With hybrid DFT (HSE06), we obtain for Y/V co-substituted Pca2₁ HfO2 (Y on 6.25% of cation sites, V on 6.25% of cation sites) (fully relaxed, one Hf28Y2V2O64 special quasirandom structure (SQS), single-domain, x_1 along the long axis and x_3 along P, with P referenced to fluorite) (remark: not checked against measurements) a piezoelectric constant e31 of -3.21 C/m², a piezoelectric constant e32 of -2.23 C/m², a piezoelectric constant e15 of -0.59 C/m² and a piezoelectric constant e24 of 0.70 C/m².

With r²SCAN+rVV10, we obtain for wurtzite Zn0.67Mg0.33O with Sc on 8.33% of the cation sites and compensating vacancies on 4.17% of the cation sites (stress-free, one quasi-random Zn26Mg16Sc4O48 cell, single domain) (remark: not checked against measurements) a piezoelectric constant e31 of -0.33 C/m², a piezoelectric constant e15 of -0.31 C/m² and an e31,f piezoelectric coefficient of a substrate-clamped film of -3.07 C/m².

Calculations on Pca2₁ Hf0.25Zr0.75O2 with 12.5% Sc on cation sites, compensated by vacancies on 3.12% of O sites (fully relaxed, one Zr21Hf7Sc4O62 special quasirandom structure (SQS), single-domain, x_1 along the long axis and x_3 along P, with P referenced to fluorite) with r²SCAN+rVV10 (remark: not checked against measurements) yield a piezoelectric constant e31 of 1.51 C/m², a piezoelectric constant e32 of -1.65 C/m², a piezoelectric constant e15 of 0.12 C/m² and a piezoelectric constant e24 of 0.86 C/m².